With DFT (r2SCAN), we obtain for the 14 Ga atoms in non-crystalline In–Ga–Zn oxide with [In]:[Ga]:[Zn] = 3:1:1 (quenched, defect-free, sample ID 5) (remark: not checked against measurements; a learned potential made the glass) an initial-state Ga 1s core-level shift (CLS) from the mean binding energy of all Ga sites, averaged over the 9 with 4 O nearest neighbours of 0.01 eV and an initial-state Ga 1s core-level shift (CLS) from the mean binding energy of all Ga sites, averaged over the 4 with 5 O nearest neighbours of 0.03 eV.